ZnBe₂As₂ (space group P-3m1, trigonal) was studied in HSE06 hybrid DFT, where its computed band-gap energy equals 0.0 eV. Within GW (G0W0@r2SCAN), ScAuO₂ (space group R-3m, rhombohedral) is found to have a computed band-gap energy of 3.4 eV. UCo₂O₆ (space group P-31m, trigonal) was studied in DD-r2SCANH with spin-orbit coupling, where its computed band-gap energy equals 1.7 eV. caesium disulfate (space group C2, monoclinic) was studied in r2SCAN meta-GGA, where its computed band-gap energy equals 5.9 eV. Within GGA-PBEsol, Ru₆Mo₄Sc₅ (space group I4/mmm, tetragonal) is found to have a computed band-gap energy of 0.0 eV. Within HSE06 hybrid DFT, Be₂OsSi (space group F-43m, cubic) is found to have a computed band-gap energy of 0.0 eV. ReLi₅O₆ (space group C2/m, monoclinic) was studied in DD-r2SCANH with spin-orbit coupling, where its computed band-gap energy equals 4.4 eV. Within HSE06 hybrid DFT, UOI₄ (space group I4/m, tetragonal) is found to have a computed band-gap energy of 1.3 eV. BaHfB₂O₆ (space group R-3, rhombohedral) was studied in DD-r2SCANH with spin-orbit coupling, where its computed band-gap energy equals 8.4 eV. Within HSE06 hybrid DFT, Ag₃NaBr₄ (space group Pm-3m, cubic) is found to have a computed band-gap energy of 2.1 eV. CaSnGeO5 (space group C2/c) was studied in HSE06 hybrid DFT, where its computed band-gap energy equals 4.5 eV. KSb₃O₄I₂ (space group P1, triclinic) was studied in HSE06 hybrid DFT, where its computed band-gap energy equals 2.9 eV.